solid Mo(C7H7O2)(allyl)(CO)2 (C7H7O2 has SMILES COC([O-])=C1C=CC=C1), molecular crystal, space group C2/c, Z = 4 in the primitive cell / rev-vdW-DF2 / average Mo-C bond distance: 2.262 angstrom / shortest intermolecular C···H distance: 2.72 angstrom / shortest intermolecular C···C distance: 3.30 angstrom / shortest intermolecular O···C distance: 3.04 angstrom
B2 RuAl (space group Pm-3m) / rev-vdW-DF2 (remark: not checked against measurements) / temperature-dependent free energy of formation evaluated at 200 °C in the harmonic approximation: -0.616 eV per atom / temperature-dependent free energy of formation evaluated at 300 °C in the harmonic approximation: -0.613 eV per atom / temperature-dependent free energy of formation evaluated at 400 °C in the harmonic approximation: -0.610 eV per atom
the gas-phase reaction ZrCl3(OMe) → ZrHCl3 + HCHO / CCSD(T)//PBE0-D3(BJ) (remark: not checked against measurements) / enthalpy of reaction at 298 K: 289.7 kJ mol⁻¹
4H-silicon carbide (space group P63mc), Rh_Si defect, at the h site of Si, total magnetic moment 1 μ_B for q = 0 and 2 μ_B for q = -1 / HSE (remark: such energies were too low in their lab check) / Eem^vert (e⁻ capture, initial q = 0): 0.68 eV / vertical optical ionization energy, electron to the conduction band, initial charge state -1: 1.31 eV / classical (Franck-Condon) emission energy for radiative hole capture at charge -1: 1.83 eV / vertical photoionization energy for hole emission from charge state 0: 2.46 eV
bare TiN(100), reaction Mo(PhEt)2 → Mo(PhEt)* + PhEt* (Mo(PhEt)2 = bis(ethylbenzene)molybdenum) at a full inhibitor layer of butanethiol (bound by BuSH → C4H9S* + ½ H2; 5.6 per nm²), less one molecule per cell,, 1.78 nm² cell / rev-vdW-DF2//r2SCAN+rVV10 (remark: not checked against measurements; from a constrained structure, not a true saddle; its electronic state is in doubt; the inhibitors move aside, over an unknown barrier; the reference layer relaxed to a lower form) / surface reaction barrier starting from the adsorbed state: 8.46 eV
reaction of H3O⁺(aq) with the SiCN model cluster Si(CH3)2(NH2)-NHSiH3 that hydrolyzes the Si–N bond, 3 additional explicit water molecules, 1 M etchant, associative mechanism / LC-ωPBE-D3(BJ)/SMD//B3LYP-D4 (remark: this method missed its lab check) / Gibbs free energy of the reactant complex relative to the separated reactants at 25 °C: -27.8 kJ mol⁻¹ / relative Gibbs free energy of TS1 (Si-O bond forming and 2 H transfers, 25 °C, separated reactants set to zero): 20.3 kJ mol⁻¹ / Gibbs free energy at 25 °C of adduct intermediate Int1 referenced to the infinitely separated reactants: 11.7 kJ mol⁻¹ / TS2 free energy referenced to the free reactants (H-transfer step, T = 25 °C): 11.5 kJ mol⁻¹ / Gibbs energy ΔG of the 2nd intermediate (addition complex) relative to the infinitely separated reactants at 25 °C: -41.3 kJ mol⁻¹ / Gibbs energy ΔG of the Si–N bond-breaking transition state TS3 at 25 °C referenced to infinitely separated reactants: -26.8 kJ mol⁻¹
polar orthorhombic (Pca21) Hf0.5Zr0.5O2 with Sc on 12.5% of the cation sites and Ta on 12.5% of the cation sites, stress-free, one quasi-random Hf12Zr12Sc4Ta4O64 cell, single domain, axis 1 the long one and 3 along the polarization as counted from fluorite / GGA-PBEsol (remark: not checked against measurements) / e33: -1.44 C/m2 / e31: -1.88 C/m2 / e32: -1.64 C/m2 / e15: -0.33 C/m2 / e24: 0.70 C/m2
clean (001) surface of C54-type TiSi2, reaction HfCpCl3 → HfCl3* + C5H5* (HfCpCl3 = trichloro(cyclopentadienyl)hafnium), 1.57 nm² supercell / optB88-vdW//r2SCAN+rVV10 (remark: not checked against measurements; other bonds change too; the slab has a lower form) / ΔE, separated reactants → adsorbed products: -2.94 eV
pristine molybdenum (110) substrate, C atom (bonded to 2 H, O and C; one of 4 alike) of intact adsorbed Si(OEt)4, 0.89 nm⁻² coverage / PBEsol ΔSCF on r2SCAN+rVV10 geometries (remark: not checked against measurements; partly dissociated, with a bond stretched by over 18%) / core-level C 1s binding-energy shift (relative to C bonded to 2 H, O and C in gaseous Si(OEt)4, after adding the adsorbate-free surface's work function): -0.92 eV
W-O bond breaking by H2SO4(aq) in WO3 modeled as a WO2(OH)-OWO2OH cluster, 3 additional explicit water molecules, 1 M pre-associated etchant, alternative to the lowest pathway found, incoming group binds to the metal first / ωB97M-V/C-PCM//B3LYP-D4 (remark: this method missed its lab check; rough, as a constrained structure stands in for a saddle; the metal has fewer neighbors than in many solids, so may react far more easily than its film; the metal may hold too few waters; ωB97M-V's barriers on metals are below measured ones; forms with a further bridge, which can be much lower, were left out) / ΔG‡(25 °C, largest rise from reactants or any earlier minimum): 65.1 kJ mol⁻¹
Re (rhenium) (space group P63/mmc), γ-line for a rigid shift of 1/3[1-100] on the (0001) plane, 2% in-plane biaxial tension (strain) / LDA on r2SCAN geometries (remark: not checked against measurements) / γ_usf with in-plane atomic positions held fixed and relaxation along the plane normal: 709 mJ/m² / generalized stacking fault energy (GSFE) at the end of the slip path, relaxed only normal to the fault plane: 233 mJ/m²
t-Hf0.5Zr0.5O2 (space group P42/nmc) with 3.12% Si on cation sites and 1.56% uncompensated V_O per O site, relaxed lattice parameters and positions (zero stress), one Zr16Hf15SiO63 SQS, no configurational averaging / r2SCAN+rVV10 (remark: not checked against measurements) / isotropic aggregate bulk modulus, (KV + KR)/2: 188 GPa / G_VRH: 53 GPa
gas-phase reaction NiCl2(cod) → NiCl(cod) + Cl, cod: 1,5-cyclooctadiene / a collision-limit estimate on r2SCAN-D4//PBE0-D3(BJ) (remark: not checked against measurements; a ground state's spin is unsure) / upper-limit estimate of log10(k∞ / s⁻¹) at T = 200 °C: -11.1 / upper-limit estimate of log10(k∞ / s⁻¹) at T = 300 °C: -6.2 / upper-limit estimate of log10(k∞ / s⁻¹) at T = 400 °C: -2.8
amorphous SiO2 with 4.1 OH per 100 Å² of surface, reaction O-H* + MoO2Cl2 → O-MoO2Cl* + HCl at a full inhibitor layer of pinacolborane (bound by HBpin + H* → BC6H12O2* + H2; 2.8 per nm²), less one molecule per cell,, surface cell area 1.45 nm², p = 10 Pa / transition-state theory on optB88-vdW//r2SCAN+rVV10 (remark: not checked against measurements; one patch of a glass that a learned potential made; the slab has a lower form; with estimated vibrations) / Arrhenius activation energy of the reaction from the adsorbed state at 400 °C: 0.59 eV / base-10 logarithm of the unimolecular rate constant from the adsorbed state in s⁻¹ at 400 °C: 7.3 / base-10 logarithm of the reverse rate coefficient in s⁻¹ at 400 °C: 10.5 / kB T² d ln k_des/dT for the gaseous product at 400 °C: 0.44 eV / 400 °C desorption rate constant of the gaseous product, as log10(k/s⁻¹): 12.4 / lg of the reactive collision probability at the surface at 400 °C: -4.4
Cu3Au-type Rh3Hf / PBEsol + Boltzmann transport with electron-phonon scattering (remark: the same calculation in r2SCAN missed its lab check) / intrinsic (phonon-limited) resistivity ρ at 295 K: 11.1 micro-ohm cm / electron mean free path λ at 295 K, from the ρλ product and the phonon-limited resistivity: 6.40 nm
formation of surface-bound ethylcyclopentadienyl and SiH3 from adsorbed cyclo[C(CH2CH3)(SiH3)CHCHCHCH] on the Si termination of CoSi2(111) / optB88-vdW//rev-vdW-DF2 (remark: the same calculation in rev-vdW-DF2 missed its lab check) / Ea from the adsorbed reactant: 0.83 eV / transition-state energy relative to the gas-phase reactant: 0.11 eV
Bi2Pd3S2 (space group I213), r2SCAN-optimized geometry / HSE / specific Sharvin conductance, (001) plane: 0.250 ×10¹⁵ S/m² / specific Sharvin conductance, (110) plane: 0.252 ×10¹⁵ S/m² / specific Sharvin conductance, (111) plane: 0.257 ×10¹⁵ S/m²
RhAl (rhodium aluminide) (space group Pm-3m) / PBEsol + non-self-consistent spin-orbit coupling on rescaled r2SCAN geometries (remark: not checked against measurements) / bulk Sharvin conductance per unit area in the [010] direction at room temperature: 0.478 ×10¹⁵ S/m²
diamond cubic Si (space group Fd-3m), Ga on Si's site next to interstitial Fe, charge +1, spin 2, about Cs symmetry, nucleus: Si with 4 Si at 2.36 to 2.42 Å and 1 Fe at 2.72 Å, 2.72 Å from the atom with the most spin / DD-PBE0 on HSE06 geometries (remark: the isotropic part lacks core polarization) / ²⁹Si isotropic hf coupling (Axx + Ayy + Azz)/3: -5.03 MHz / ²⁹Si anisotropic hyperfine parameter b (with A∥ = a + 2b): -1.47 MHz
amorphous In-Zn mixed oxide with a molar In-to-Zn ratio of 1:3, O atom (neighbours In at 2.02 Å (which has 4 O), Zn at 2.03 Å (4 O), Zn at 2.03 Å (4 O), Zn at 2.35 Å (4 O); 2.79 Å from the defect) at an O vacancy (charge +1; the missing O was bonded to 1 In and 3 Zn; nearest metals Zn at 1.9 Å, Zn at 1.9 Å, Zn at 2.5 Å, In at 2.6 Å and In at 3.3 Å) / LAK on r2SCAN geometries (remark: a learned potential made the glass; it may ionize in a larger cell; this form is never the stable one in HSE06) / s contribution to the local spin moment in the PAW sphere: 0.007 electrons / p-projected spin density integrated over the atomic PAW sphere: 0.041 electrons
gaseous (SiMe2OMe)2O, name: 1,3-dimethoxytetramethyldisiloxane / PBE0-D3(BJ)//ωB97X-D3(BJ) / vertical ionisation energy (VIE): 9.32 eV
GaSb (space group F-43m), intrinsic stacking fault on (111), under 3% tensile strain along the plane's normal, counting the work against that constant stress / r²SCAN (remark: not checked against measurements) / planar fault energy: 39.2 mJ/m²
amorphous In-Ga-Zn oxide (In:Ga:Zn = 2:1:1), O atom (of a hydroxyl; neighbours Zn at 2.04 Å (which has 4 O), In at 2.14 Å (6 O), Ga at 2.18 Å (5 O); H at 1.022 Å; 1.02 Å from the defect) at interstitial H (charge +1; as a hydroxyl; nearest metals Zn at 2.4 Å, Ga at 2.5 Å, In at 2.6 Å, In at 2.7 Å and In at 2.7 Å) / r²SCAN (remark: such values missed their lab check; a learned potential made the glass) / ¹⁷O quadrupolar coupling constant C_Q: -2.90 MHz / quadrupolar asymmetry: 0.32
SiH3Cl on Cp-covered NiSi(111) (mixed Ni/Si termination, initially 1.9 Cp ligands per nm²), surface cell area 1.54 nm² / rev-vdW-DF2 (remark: this method missed its lab check on clean surfaces; an adsorbed state may be short-lived; the clean surface's cell may differ in width) / change in adsorbate binding energy from the clean surface (positive = weakened, negative = strengthened): -0.09 eV
clean (111) surface of copper, (dimethylamino)dimethyl(octyl)silane adsorbed, 1.48 nm² supercell / r2SCAN+rVV10 (remark: crowded by its periodic images) / d_min(N_molecule–Cu_surface): 2.31 angstrom / maximum Si-N bond elongation upon adsorption: 4 % / net Bader charge of the adsorbed molecule: -0.07 e
the gas-phase reaction HfF2(OH)2 → HfF(OH)2 + F / CCSD(T)//PBE0-D3(BJ) (remark: not checked against measurements) / bond strength as the dissociation enthalpy at T = 298 K: 671.9 kJ mol⁻¹
AlTi2C MAX phase, r2SCAN-optimized geometry / PBEsol + Boltzmann transport with a constant mean free path (remark: not checked against measurements) / orbital magnetoresistance with the field perpendicular to the current (three-axis average, field × mean free path = 100 T nm): 1.1 % / orbital magnetoresistance with the field perpendicular to the current (three-axis average, field × mean free path = 1000 T nm): 34 % / longitudinal Lorentz-force magnetoresistance Δρ/ρ0 (three-axis mean, B × mean free path = 100 T nm): 0.38 % / longitudinal Lorentz-force magnetoresistance Δρ/ρ0 (three-axis mean, B × mean free path = 1000 T nm): 5.6 %
gas-phase reaction e + RuClBr → RuBr + Cl⁺ + 2e / CCSD(T)//ωB97X-D3(BJ) (remark: not checked against measurements) / reaction threshold energy from thermochemistry at 0 K: 16.86 eV
amorphous 10:1:1 indium-gallium-zinc oxide, O atom (bonded to 4 In; 3.04 Å from the defect) at an O vacancy (charge 0; the missing O was bonded to 3 In; nearest metals In at 1.8 Å, In at 2.3 Å, In at 2.3 Å, In at 3.1 Å and In at 3.6 Å) / HSE06 on r2SCAN geometries (remark: such values missed their lab check; a learned potential made the glass; it may ionize in a larger cell) / ¹⁷O quadrupolar coupling constant C_Q: 3.68 MHz
amorphous InGaZnO4 with an amorphous Al2O3 overlayer, In atom (bonded to 6 O at 2.05 to 2.38 Å; 3.5 Å into the amorphous InGaZnO4 from the interface) in a stack / r2SCAN ΔSCF on HSE06 geometries (remark: atoms' shifts narrowly missed their lab check; one small model of the interface) / ΔEB(In 3d) referenced to the average line position inside the a-InGaZnO4 layer: -0.08 eV
polar orthorhombic (Pca21) ZrO2 with Sr on 3.12% of the cation sites and compensating vacancies on 1.56% of the O sites, (111) film at +2% biaxial strain, one quasi-random Zr31SrO63 cell, single domain, axis 1 the long one and 3 along the polarization as counted from fluorite / DFT-LDA (remark: not checked against measurements) / stiffness matrix element C44: 75 GPa / stiffness matrix element C55: 67 GPa / stiffness matrix element C66: 98 GPa
the aqueous cleavage of the Si-Si bond of Si(OH)3-SiH3 (a cluster model of silicon) by HF with acetic acid, 3 further explicit waters, etchant at 1 mol/L, its parts already together, associative path / PBE0-D3(BJ)/SMD//B3LYP-D4 (remark: this method missed its lab check; the change with temperature is unreliable) / log₁₀(k_TST/s⁻¹) per bond (80 °C, [preassociated etchant] = 1 M): 1.0